Simulation summary

With LAK on r2SCAN geometries, we obtain for an O atom (bonded to 1 In and 2 Ga; 3.46 Å from the defect) at an O vacancy (charge 0; the missing O was bonded to 1 Ga and 2 Zn; nearest metals Ga at 1.4 Å, Zn at 1.8 Å, Ga at 2.9 Å, Zn at 3.1 Å and Ga at 3.8 Å) in amorphous InGaZnO₄ with a low mass density of 5.53 g cm⁻³ (remark: such values missed their lab check; a learned potential made the glass) a ¹⁷O quadrupolar coupling constant C_Q of 5.07 MHz.